Compound & System & Method & Remark & Ionisation energy of occupied level 6, counted from the highest, degenerate levels grouped [eV] & Ionisation energy of occupied level 7, counted from the highest, degenerate levels grouped [eV] \\
\hline
gaseous SiMe(NH2) & name: amido(methyl)silicon & G0W0@ωB97X-D3(BJ)//ωB97X-D3(BJ) & not checked against measurements & 22.4 & 27.0 \\